Computed values

crystal; space group; system; theory; remark; result
Si–H cleavage reaction of SiH₃-H with OH⁻ in water; -; extra explicit waters: 3, etchant: 1 M, mechanism: associative; r2SCAN-D4/SMD//B3LYP-D4; this method missed its lab check; "relative Gibbs energy of the pre-reactive complex (25 °C, separated reactants as zero) 27.1 kJ mol⁻¹; Gibbs free energy of the first transition state (Si-O bond formation) relative to the separated reactants at 25 °C 49.1 kJ mol⁻¹; Gibbs energy change from the separated reactants to the first intermediate (adduct) at 25 °C 36.2 kJ mol⁻¹; Gibbs energy at 25 °C of the second transition state, where the silicon–hydrogen bond breaks, referenced to infinitely separated reactants 60.7 kJ mol⁻¹; Gibbs free energy change at 25 °C from the separated reactants to the second intermediate, with the bond broken and a new group bonded to the central atom 36.1 kJ mol⁻¹; Gibbs free energy of TS3 (H transfer) relative to the separated reactants at 25 °C 34.8 kJ mol⁻¹"
Ge; Fd3̄m; (111) intrinsic stacking fault, biaxially compressed by 2% in the plane; PBEsol on r2SCAN geometries; not checked against measurements; fault energy per unit area 53.0 mJ/m²
glassy InGaZnO₄; -; "O atom (neighbours Zn at 1.99 Å (which has 5 O), In at 2.03 Å (5 O), In at 2.05 Å (5 O); 1.57 Å from the defect) at an O vacancy (charge +1; the missing O was bonded to 3 In and 1 Ga; nearest metals In at 2.0 Å, In at 2.1 Å, In at 2.4 Å, Ga at 2.4 Å and Ga at 2.9 Å)"; DFT (r2SCAN); "a learned potential made the glass; this form is never the stable one in HSE06"; "N_s↑ − N_s↓ in the atom's PAW sphere 0.007 electrons; p-orbital spin population in the atom's PAW sphere 0.058 electrons"
ordered PbZr₀.₅Ti₀.₅O₃; R3m; Ga substituting for Pb, substitutional site 3a, coordination number 9 with O ligands, mean bond length at the site 2.77 Å; hybrid DFT (HSE06); not checked against measurements; "max. stable charge state q 1 e; lowest value of q among the stable charge states -1 e"
oxygen vacancy in amorphous In–Ga–Zn–O (In:Ga:Zn = 1:1:2); -; -; DFT (r2SCAN); "a learned potential made the glass; not checked against measurements; the RPA puts such levels lower in energy; some of its traps are shallow in r2SCAN, and may ionise in a larger cell"; "SD of the (+2/0) CTL over sites 0.25 eV; σ[ε(+2/0)] over sites, any downhill hops included for each charge state 0.33 eV; inter-site standard deviation of the ε(+2/0) transition level, same-site charge states 0.24 eV"
gaseous Zn(SH); -; name: (sulfanyl)zinc; binary-encounter-Bethe (BEB) theory on Hartree-Fock orbitals with an ωB97M-V threshold; not checked against measurements; "maximum total electron-impact ionization cross section 7.45 Å²; electron ionization (EI) cross-section peak energy 61 eV"
Mo₃Al₈; C2/m; r2SCAN-relaxed structure, b < a < c; r2SCAN + Boltzmann transport with a constant mean free path; "this method missed its lab check; its Fermi surface is small, so slight doping could change this greatly; it has a gap, or nearly one, in some functional, so may be no metal; the bands' parts of the mean Hall coefficient nearly cancel, so unequal scattering could change even its sign"; "apparent carrier conc. n_Hall at 295 K (from magnitude of avg. R_H) 0.0480 ×10²² cm⁻³; μ_Hall/ℓ (T = 295 K, MFP ℓ in nm) 2.87 cm² V⁻¹ s⁻¹"
MoSi₂; I4/mmm; isolated 0.78 nm thick (001) slab, conduction along [110] at 300 K, slab of 6 atomic layers cleaved to leave Si 1.29 Å above the underlying Mo plane on each face, ordered array of 9.7 Cl adatoms per nm² on the upper face; RPBE on rescaled r2SCAN geometries; "not checked against measurements; the adsorbed atoms are so close that they probably repel and overlap"; "ballistic conductance per unit width G/W 6.03 G₀/nm; G_ballistic/A 0.592 ×10¹⁵ S/m²; conductance per unit cross section relative to bulk in the ballistic limit 5.11; electrical conductivity normalized to the bulk value for the same constant relaxation time 3.26"
(C_O + F) near the a-SiO₂/a-InGaZnO₄ interface (model 2); -; 2.0 Å deep in a-InGaZnO₄, measured from interface 1; hybrid DFT (HSE06); "one site in one model; includes a wider rearrangement of the stack; not checked against measurements"; energy released on binding a free F atom, with the defect in charge state +1 both before and after 3.57 eV
fcc Al; -; vacancy complexed with Mg on a lattice site, lowest-energy structure on the migration pathway; DFT (PBEsol); "a rival form or path lies close; this method missed its lab check"; "P_min, lowest principal value of the elastic dipole tensor P_ij (P > 0 for expansion) 0.1 eV; intermediate principal elastic dipole component (sign convention: positive = expansive) 0.1 eV; largest eigenvalue of the defect force-dipole tensor (positive when the defect expands the lattice) 0.2 eV"
amorphous phase of In-Ga-Zn-O with 1:1:4 cation stoichiometry; -; Zn atom (bonded to 4 O at 1.98 to 2.05 Å), sample 4, generated by quenching, no defect introduced; LAK on r2SCAN geometries; "such values missed their lab check; a learned potential made the glass"; ⁶⁷Zn NQCC (C_Q) 19.7 MHz
substitutional O on one Si site 2.7 Å below the Si-terminated IrSi(011) surface; -; lattice parameters b < a < c, O moves off the lattice site on relaxation; BEEF-vdW on rescaled rev-vdW-DF2 geometries; the same calculation in rev-vdW-DF2 missed its lab check on pure metals; "reaction energy for substituting O for Si, consuming H₂O(g) and releasing H₂(g) and Si(s) 5.04 eV; impurity segregation energy, E(this site) − E(same site type 4.5 Å deep) 0.27 eV"
first transition state in the aqueous cleavage of the Sn-N bond of Sn(OH)3-NHSn(OH)3 (a cluster model of the oxidised surface of a nitride of Sn) by F⁻; -; "3 further explicit waters, etchant at 1 mol/L, a path on which the metal first binds the new group; at this point: Sn-F forms"; B3LYP-D4/C-PCM; -; "r(Sn–N_leaving) 2.195 Å; magnitude of the imaginary wavenumber 96 cm-1; Sn···F distance for the bond being formed 2.823 Å; bond angle between the attacking and departing groups 92 °"
the gas-phase dissociation GaH3(PMe3) → GaH3 + PMe3; -; -; ωB97M-V//ωB97X-D3(BJ); not checked against measurements; bond dissociation energy D_0 0.96 eV
scandium- and tungsten-doped TiO₂ anatase (2 Sc and 1 W in place of titanium in 8 formula units); -; lowest-energy configuration found, relaxed to zero stress, space group Cm; r2SCAN+rVV10; not checked against measurements; "shortest unit-cell edge 3.823 Å; intermediate lattice parameter 3.830 Å; maximum lattice parameter 9.776 Å; volume per f.u. 35.78 Å³; maximum displacement d_max from ideal sites 0.15 Å"
CH₃N_ad → CH₂N_ad + H_ad on Al-terminated γ-TiAl (110); -; -; r2SCAN+rVV10//rev-vdW-DF2; "not checked against measurements; the slab's lower magnetic state isn't used"; ΔE_rxn (species adsorbed separately) -0.17 eV